DFT results

## H-type La2Si2O7 [P-1, no. 2], (100)-oriented surface
DFT-r2SCAN results
valence band maximum below the vacuum level: 6.94 eV

## ordered Mg0.8Zn0.2O [C2/m, no. 12], (31-2)-oriented surface
DFT-r2SCAN results
valence band maximum below the vacuum level: 5.20 eV